DFT results

Q: What does HSE06+D3 give for a 2D form of GaInS2Se in Cmc21 (N = 3 layers) (remark: doubtful: the cell may not be fully relaxed)?
A: The calculated minimum direct band gap is 2.746 eV.

Task: estimate the PBEsol result for the (10-10) surface of NbV5 in P-3m1 (3.7 Å film).
Answer: work function Φ 4.27 eV

Task: estimate the r2SCAN result for the (110) ZnRu5Ta4 surface in P4/mmm (slab thickness = 4.5 Å) (remark: doubtful).
Answer: density of states N(E) averaged over approximately EF ± 0.2 eV 0.715 states/eV per atom

Task: estimate the PBEsol result for Sc2As in P4/nmm.
Answer: density of states N(E) averaged over approximately EF ± 0.2 eV 0.767 states/eV per atom, Hill-averaged shear modulus GH 61.14 GPa, E_VRH 150.0 GPa, elastic constant C11 155.0 GPa, elastic constant C12 55.93 GPa and elastic constant C13 47.43 GPa

Task: estimate the PBEsol result for NiCuAl4 in P-3m1.
Answer: density of states N(E) averaged over approximately EF ± 0.4 eV 0.394 states/eV per atom

Q: What does r2SCAN give for Bi2Pd4Sr3Sb2 in P-3m1?
A: The density of states N(E) averaged over approximately EF ± 0.4 eV is 0.323 states/eV per atom.

Task: estimate the HSE06 result for an In substitutional on Si in B20 NiSi in P213 (1 out of 16) (remark: doubtful: the average over energy may be far from the value at the Fermi level itself, and can even change the other way).
Answer: density of states N(E) averaged over approximately EF ± 0.4 eV 0.238 states/eV per atom

Q: What does PBEsol give for a neutral K vacancy in K2VBr6 in Fm-3m (36-atom cell)?
A: The density of states N(E) averaged over approximately EF ± 0.4 eV is 0.456 states/eV per atom, the electron spin polarization in an energy window around EF is 88.94 %, the net spin magnetic moment per cell is 3 Bohr magnetons and the maximum site-projected spin moment is 0.853 Bohr magnetons.

Q: What does LDA give for Y2RuCoSi2 in P-4m2?
A: The density of states N(E) averaged over approximately EF ± 0.4 eV is 0.610 states/eV per atom.

Task: estimate the vdW-DF3-opt2 result for a Ga substitutional on Cd (site 1 of 3) in ZnCd3Se2Te2 in Pmm2 (1 out of 12).
Answer: substitutional energy 0.72 eV

Task: estimate the r2SCAN result for MgYAuCu in F-43m.
Answer: heat of formation -0.50 eV/atom

Task: estimate the optB88-vdW result for a neutral Se interstitial in SnGeSe2 in Cm (48-atom cell).
Answer: calculated highest occupied to lowest unoccupied eigenvalue gap 0.000 eV

Q: What does PBEsol give for neutral interstitial Ti in Ti3NbO8 in Pmm2 (24-site supercell) (remark: doubtful: the cell isn't fully relaxed)?
A: The density of states N(E) averaged over approximately EF ± 0.4 eV is 0.663 states/eV per atom.

Q: What does r2SCAN give for Bi2Cd2NaRb in P4mm?
A: The elastic constant C44 is 4.37 GPa, the νH is 0.307, the polycrystalline longitudinal elastic wave velocity vl is 2.125 km s⁻¹, the polycrystalline transverse sound velocity is 1.122 km s⁻¹ and the Debye temperature from elastic constants is 114.8 K.

Q: What does HSE06+D3(BJ) give for a Pb substitutional on Bi (5-fold site) in BiSbSe3 in Pmn21 (1 out of 8)?
A: The calculated maximum gap around the Fermi energy is 1.110 eV and the calculated highest occupied to lowest unoccupied eigenvalue gap is 0.000 eV.

Q: What does HSEsol give for Rb2IBrF2 in Cmcm (remark: doubtful: it includes the strain energy of another functional's geometry)?
A: The energy of mixing ΔE_mix (reference states: RbIF and RbBrF, both in space group I4/mmm) is -16.58 meV atom⁻¹.